Hf(NMe2)4 adsorbed on hydroxylated monoclinic ZrO2(-111), with 4.5 bridging OH per nm², associative (non-dissociative) adsorption at 0.75 nm⁻² by r2SCAN+rVV10 (remark: a bond of the surface opens) → shortest bond from adsorbate N to surface Zr 2.42 Å, shortest bond from adsorbate Hf to surface O 2.16 Å, shortest hydrogen bond (O-H···N, from the surface's H to the acceptor) 1.92 Å, largest change in Hf-N bond length on adsorption 0.285 Å, largest change in C-N bond length on adsorption 0.030 Å, largest change in C-H bond length on adsorption -0.012 Å